DFT results

r²SCAN predicts that Ba2AuH4 (I4/mmm) has a crystallographic density Dx of 5.99 g/cm³, an E_compound − E_competing phases of 19 meV per atom, a cohesive energy of 2.97 eV per atom and a density of states at the Fermi energy of 0.21 per eV per atom.